Computed values

crystal & symmetry & case & theory & remark & result \\
\hline
Heusler TiFe$_{2}$Sn & - & - & HSE06 hybrid DFT & - & theoretical energy gap 1.62 eV \\
GeSe2 & P63mc & -4.5% biaxial strain in the (0001) plane & vdW-DF-cx & - & mean atomic volume 22.1 Å^3/atom \\
monoclinic KNaZr$_{2}$O$_{6}$ & Cm, #8 & - & DFT (PBEsol) & - & ΔH$_{f}$ -2.54 eV per atom \\
Nb2Mo3 & R-3m & at 6 GPa & DFT (PBEsol) & - & density of states within about 0.2 eV of the Fermi energy 0.572 states/eV per atom \\
monoclinic SnPbSi$_{2}$O$_{8}$ & C2/m, #12 & - & r2SCAN meta-GGA & - & harmonic average of the effective mass of holes over crystal directions 1.462 m0; polycrystalline shear modulus in the Voigt-Reuss-Hill approximation 117.1 GPa; isotropic Young's modulus in the Voigt–Reuss–Hill (VRH) scheme 301.8 GPa; Voigt-Reuss-Hill Poisson ratio ν$_{VRH}$ 0.288; polycrystalline longitudinal sound velocity 7.583 km/s \\
rhombohedral Ti$_{2}$Pt$_{2}$SnSi & R3m, #160 & - & HSE06 hybrid DFT & - & theoretical lowest direct band-gap energy E$_{dir}$ 1.729 eV \\
epsilon-dititanium nitride & P4$_{2}$/mnm, #136 & -1.5% strain applied along the [110] axis & WC & - & density of states within about 0.2 eV of the Fermi energy 0.490 states/eV per atom \\
CaLaCoCu & Amm2 & - & MACE-MPA-0 (machine-learned potential) & - & mean atomic volume 23.1 Å^3/atom \\
trigonal LiTlZrF$_{6}$ & P312, #149 & (0001) biaxial strain, ε = -3% & PBEsol0 & - & theoretical lowest direct band-gap energy E$_{dir}$ 7.476 eV \\
MgCdZn2S4 & P-42m & +1% biaxial strain in the (001) plane & HSE06 hybrid DFT & - & lowest optical-branch frequency at the BZ center (negative for an imaginary mode) 73.81 cm-1 \\
orthorhombic YLiSSe & Cmm2, #35 & - & evGW0@PBEsol & - & theoretical energy gap 3.36 eV \\
tetragonal CdAg & I4$_{1}$/amd, #141 & at the lattice parameters of AuAg & DFT (PBEsol) & - & in-plane ρλ product 8.296 10⁻¹⁶ Ω m²; product of resistivity and electron mean free path along the c direction 7.912 10⁻¹⁶ Ω m² \\
tetragonal CsKRb$_{2}$Li$_{4}$Te$_{4}$ & I4mm, #107 & (001) biaxial strain, ε = -1.5% & PET-OMat-S (machine-learned potential) & - & total energy per atom referenced to zero strain 1.533 meV per atom; direction-averaged in-plane stress σ$_{ip}$ (positive for tension) -0.496 GPa \\
hexagonal AlIn$_{2}$As$_{3}$ & P6$_{3}$22, #182 & - & AM05 & - & density of states within about 0.4 eV of the Fermi energy 0.402 states/eV per atom; highest Gamma-point phonon wavenumber of the calculated cell 205.3 cm-1 \\
tetragonal AuCu$_{2}$Zn & I4/mmm, #139 & - & rev-vdW-DF2 & doubtful: it includes the strain energy of another functional's geometry & ΔH$_{f}$ -0.12 eV per atom \\
SbGaF6 & R-3 & - & WC & - & elastic stiffness coefficient c$_{12}$ 10.39 GPa \\